Compound, Symmetry, System, experiment, Method, Theoretical band gap [eV]
löllingite (iron diarsenide), -, -, band gap 0.2 eV (marcasite), PBEsol, 0.22
Ta2WRu, No. 123, -, -, r2SCAN, 0.00
zinc blende beryllium monosulfide, No. 216, +1% axial strain in the [110] direction, unstrained BeS (F-43m): band gap 5.5 eV, GW (G₀W₀@LDA), 4.56
wurtzite aluminium nitride, No. 186, -, "band gap 6.2 eV (2H, 300 K)", WC, 4.13